Ga3BN2P2 (space group P-4m2) was studied in HSEsol, where its calculated minimum direct band gap equals 1.016 eV.

Within SevenNet-0 (machine-learned potential), BaCuZnGa (space group R3m) is found to have a mean atomic volume of 24.1 Å3/atom.

Within vdW-DF-cx, LaIrGe (space group P-6m2) is found to have a density of electronic states g(E) within roughly 0.2 eV on either side of the Fermi level of 0.983 states/eV per atom and an average vF of 3.311 10⁵ m/s.

Within SevenNet-0 (machine-learned potential), Sr5MgS6 (space group C2/m) is found to have a Hill-averaged shear modulus GH of 24.39 GPa, an aggregate Young's modulus Y (VRH) of 62.95 GPa, a Hill-averaged Poisson ratio of 0.290, an aggregate compressional wave velocity VP of 4.896 km/s, a polycrystalline transverse sound velocity of 2.661 km/s and a Debye temperature ΘD from the average sound velocity of 297.2 K.

Within HISS+SOC, Zn5CdS2Se4 (space group P1) is found to have a calculated minimum direct band gap of 2.797 eV and a directionally averaged hole effective mass (harmonic mean) of 0.329 m_e.

Within MN15-L, Li2TlAlSe4 (space group I-4) is found to have a conduction-band effective mass of 0.35 m_e.

Within SCAN+rVV10, PrCu2B2 (space group Fmmm) is found to have a density of electronic states g(E) within roughly 0.4 eV on either side of the Fermi level of 0.689 states/eV per atom, a spin polarization P close to the Fermi level of 53.11 % and a largest single-site spin moment (m_max) of 1.796 μ_B.

V3IrRh2 (space group C2/m) was studied in DFT (PBEsol), where its lowest zone-center optical phonon frequency (negative if imaginary) equals 86.85 1/cm.

Within HSE06 hybrid DFT, CrTiAs2 (space group P-3m1) is found to have a calculated energy gap of 0.00 eV.

Within AM05, NbTiCN (space group P-6m2) (keeping the NbMoCN lattice) is found to have a density of electronic states g(E) within roughly 0.2 eV on either side of the Fermi level of 0.403 states/eV per atom.

Within DFT-LDA, copper zinc tin sulfide (space group I-42m) (uniaxially strained by +2.25% along [100]) is found to have a lowest zone-center optical phonon frequency (negative if imaginary) of 73.01 1/cm.

RbCaH2F (space group P4/mmm) (uniaxially strained by +1.6% along [100]) was studied in r2SCAN meta-GGA, where its calculated energy gap equals 3.57 eV.

tellurium(IV) oxide (space group Fdd2) (+2% strain along the [010] axis, no transverse cell relaxation) was studied in HSE06 hybrid DFT, where its mean NN distance equals 1.870 Å, its shortest O–X distance (X in the first shell) equals 1.870 Å and its largest O–ligand distance in the first coordination shell equals 2.132 Å.

CsLi2Sb (space group Amm2) was studied in DFT (PBEsol) (remark: doubtful), where its directionally averaged hole effective mass (harmonic mean) equals 0.362 m_e.

YAlO3 (space group P21/m) was studied in DFT-LDA, where its ΔHf equals -3.63 eV/atom. As measured, YAlO3 (perovskite, Pnma) has a formation enthalpy of -1813.4 kJ/mol (298 K).

LaCuAl (space group P-62m) was studied in r2SCAN meta-GGA, where its ρ(300 K) equals 110.4 μΩ·cm.